DFT results

Calculations on Tl<sub>4</sub>CuAg<sub>3</sub>S<sub>4</sub> (I-42m) with r2SCAN+rVV10 yield a mean electron effective mass of 0.18 electron masses.
Calculations on Ba<sub>2</sub>Mg<sub>2</sub>O<sub>2</sub>SeTe (P3m1) with r²SCAN yield a mean electron effective mass of 0.29 electron masses.
Calculations on KCu<sub>3</sub>O<sub>2</sub> (P2) with r²SCAN yield a mean electron effective mass of 1.15 electron masses.
Calculations on Na2GeCl4 (Cmmm) with LDA yield a mean electron effective mass of 0.62 electron masses.
With r²SCAN, we obtain for Al<sub>3</sub>BN<sub>2</sub>P<sub>2</sub> (P-4m2) (remark: doubtful) a mean electron effective mass of 0.37 electron masses.
With rSCAN, we obtain for Sn<sub>2</sub>Bi<sub>2</sub>Te<sub>5</sub> (P-3m1) a mean electron effective mass of 0.16 electron masses.
Calculations on MgGeN2 (R3m) with r²SCAN yield a mean electron effective mass of 0.16 electron masses.
Calculations on NaHSe (C2) with EV93 yield a mean electron effective mass of 0.45 electron masses.
With LDA, we obtain for K<sub>2</sub>Sn<sub>2</sub>Se<sub>5</sub>S (P1) a mean electron effective mass of 0.46 electron masses.
Calculations on FrCs<sub>3</sub>Br<sub>4</sub> (Cmmm) with r²SCAN yield a mean electron effective mass of 0.38 electron masses.
Calculations on Na<sub>2</sub>ZnO<sub>2</sub> (Ibam) with r²SCAN yield a mean electron effective mass of 0.33 electron masses.
Calculations on Cs<sub>3</sub>ClBr<sub>2</sub> (P-3m1) with LDA yield a mean electron effective mass of 0.34 electron masses.
With r²SCAN, we obtain for Ba<sub>2</sub>SH<sub>2</sub> (P-3m1) a mean electron effective mass of 0.70 electron masses.
With GGA-PBEsol, we obtain for Ga<sub>2</sub>SSe<sub>2</sub> (Cm) a mean electron effective mass of 0.14 electron masses.
With PBEsol+U, we obtain for BaCdOS (P6<sub>3</sub>mc) a mean electron effective mass of 0.24 electron masses.
Calculations on TaSbV<sub>2</sub>O<sub>10</sub> (Amm2) with TASK yield a mean electron effective mass of 2.29 electron masses.